Computed values

* MgAuCuGa (F-43m): MACE-MPA-0 (machine-learned potential) formation energy -0.26 eV/atom